Computed values

unsupported (001) nanosheet comprising 6 cationic layers of orthorhombic Pca21-HfO2, polar along c, 1×2 in-plane supercell, 2 ion pairs adsorbed (OH⁻ on the positive side, H⁺ on the negative side), 2 substitutional scandium on hafnium sites and 1 oxygen vacancy per 52 Å² supercell, dopants in the cation plane nearest the negative polar surface by LDA on r2SCAN+rVV10 geometries (remark: the same calculation in r2SCAN+rVV10 missed its lab check) → segregation energy from the film's middle (negative if favorable) -0.485 eV per Sc